{"compound": "fluorine-on-oxygen substitutional defect in InGaZnO4 (amorphous)", "system": "host O site with Ga/Zn/In/In neighbours originally at 1.90/2.13/2.18/2.25 Å", "method": "HISS", "remark": "a learned potential made the glass; not checked against measurements; one site in one model", "O vacancy filling energy relative to ½F2 (q = 0 empty, q = +1 filled, E_F at the CBM, negative if exothermic) [eV]": -4.59, "O vacancy filling energy relative to ½F2 (q = +2 empty, q = +1 filled, E_F at the CBM, negative if exothermic) [eV]": -5.24}
{"compound": "substitutional N on the O site in amorphous In-Zn-O (In:Zn = 5:1)", "system": "O site, first shell in the undefected cell: 2 Zn at 1.97, 2.01 Å + 2 In at 2.16, 2.18 Å", "method": "HSE06 (relaxed in HSE06)", "remark": "a learned potential made the glass; not checked against measurements, and a related check on crystals missed; one site in one model", "O vacancy filling energy relative to ½N2 (q = 0 empty, q = -1 filled, E_F at the CBM, negative if exothermic) [eV]": 0.35, "O vacancy filling energy relative to ½N2 (q = +2 empty, q = -1 filled, E_F at the CBM, negative if exothermic) [eV]": 1.57}
{"compound": "substitutional N on the O site in amorphous In-Zn-O (In:Zn = 1:1)", "system": "O site originally coordinated by four In atoms at 2.08, 2.09, 2.26 and 2.33 Å", "method": "HISS", "remark": "a learned potential made the glass; not checked against measurements, and a related check on crystals missed; one site in one model; includes a lasting rearrangement of the glass", "O vacancy filling energy relative to ½N2 (q = +2 empty, q = -1 filled, E_F at the CBM, negative if exothermic) [eV]": 0.79}
{"compound": "substitutional N on the O site in amorphous In-Ga-O (In:Ga = 1:1)", "system": "site: O, original bonds: O–Ga 1.84 Å, O–Ga 1.84 Å, O–In 2.18 Å", "method": "HSE06 (relaxed in HSE06)", "remark": "a learned potential made the glass; not checked against measurements, and a related check on crystals missed; one site in one model", "O vacancy filling energy relative to ½N2 (q = 0 empty, q = -1 filled, E_F at the CBM, negative if exothermic) [eV]": 0.11, "O vacancy filling energy relative to ½N2 (q = +2 empty, q = -1 filled, E_F at the CBM, negative if exothermic) [eV]": 0.33}
{"compound": "nitrogen substituting for oxygen in amorphous indium gallium zinc oxide (In:Ga:Zn = 2:3:1)", "system": "former O site (originally 2 × Ga at 1.88/2.02 Å, 1 × Zn at 2.12 Å, 1 × In at 2.22 Å)", "method": "HISS", "remark": "a learned potential made the glass; not checked against measurements, and a related check on crystals missed; one site in one model", "O vacancy filling energy relative to ½N2 (q = 0 empty, q = -1 filled, E_F at the CBM, negative if exothermic) [eV]": -1.12, "O vacancy filling energy relative to ½N2 (q = +2 empty, q = -1 filled, E_F at the CBM, negative if exothermic) [eV]": -1.14}
{"compound": "substitutional F on the O site in amorphous Ga-Zn-O (Ga:Zn = 1:5)", "system": "O site originally coordinated by four Zn atoms at 1.82, 2.05, 2.12 and 2.18 Å", "method": "HSE06 (relaxed in HSE06)", "remark": "a learned potential made the glass; not checked against measurements; one site in one model", "O vacancy filling energy relative to ½F2 (q = 0 empty, q = +1 filled, E_F at the CBM, negative if exothermic) [eV]": -3.79, "O vacancy filling energy relative to ½F2 (q = +2 empty, q = +1 filled, E_F at the CBM, negative if exothermic) [eV]": -4.33}
{"compound": "N on O's site in amorphous In-Ga-Zn oxide (In:Ga:Zn = 1:1:2)", "system": "at an O site originally bonded to In at 2.04 Å, Zn at 2.07 Å, Zn at 2.10 Å, In at 2.17 Å", "method": "DD-PBE0", "remark": "a learned potential made the glass; not checked against measurements, and a related check on crystals missed; one site in one model", "O vacancy filling energy relative to ½N2 (q = 0 empty, q = -1 filled, E_F at the CBM, negative if exothermic) [eV]": 0.42, "O vacancy filling energy relative to ½N2 (q = +2 empty, q = -1 filled, E_F at the CBM, negative if exothermic) [eV]": -1.75}